{"formula": "thallium metal (Tl)", "sg": "P63/mmc", "case": "at 3 GPa", "xc": "LDA", "basal-plane resistivity scaling figure of merit (ρ0λ) [10⁻¹⁶ Ω m²]": 12.08, "product of resistivity and electron mean free path along the c direction [10⁻¹⁶ Ω m²]": 8.275}
{"formula": "LaRu2P2", "sg": "I4/mmm", "case": "+2.4% biaxial strain in the (110) plane", "xc": "r²SCAN", "cell volume per atom [Å³/atom]": 18.4}
{"formula": "Ga3PAs2", "sg": "P3m1", "case": "+1.5% biaxial strain in the (0001) plane, other dimensions held", "xc": "GFN1-xTB (tight binding)", "remark": "without LO-TO splitting", "highest phonon wavenumber at q = 0 (without LO–TO splitting) [cm-1]": 303}
{"formula": "Ca2Mg4AsBi3", "sg": "Cm", "case": "-2.4% uniaxial strain along [001]", "xc": "GGA-PBE", "electron effective mass [m₀]": 0.06}